{"compound": "Bi4PO4I", "space_group": "C2/m", "method": "MACE-MPA-0 (machine-learned potential)", "volume [Å³/atom]": 21}
{"compound": "monoclinic RuCoSi2", "space_group": "P21", "method": "PBEsol", "formation energy [eV/atom]": -0.7}
{"compound": "orthorhombic Cs3NiFeO4", "space_group": "Cmcm", "method": "PBE+U", "largest spin moment on one atom [μB]": 3.030}
{"compound": "monoclinic IrPt3Si4", "space_group": "Pm", "method": "PBE", "mean distance from the Pt site to its 10 nearest neighbours [Å]": 2.686}
{"compound": "hexagonal NbW2Mo3S6Se6", "space_group": "P-62m", "system": "uniaxial [0001] strain of -3%", "method": "rev-vdW-DF2", "lattice constant a [Å]": 5.666, "lattice constant c [Å]": 12.16, "density [g/cm³]": 6.950, "mean distance to the nearest neighbour [Å]": 2.478, "shortest distance from W to its first shell of neighbours [Å]": 2.423, "longest distance from W to its first shell of neighbours [Å]": 2.423}
{"compound": "ScGeInTe4", "system": "free-standing 2D crystal", "method": "r2SCAN", "remark": "doubtful", "work function [eV]": 5.2}
{"compound": "NiAs-type CrTe", "space_group": "P63/mmc", "system": "spins alternating (0001) planes", "method": "PBEsol", "calculated band gap [eV]": 0.0, "lab value": "CrTe (B8_1 (NiAs type), P63/mmc): band gap = 0 eV (metallic, no gap)"}
{"compound": "Sr3Zr2RuO9", "space_group": "P4/mmm", "method": "HSE06", "magnetic moment [μB/atom]": 0.1}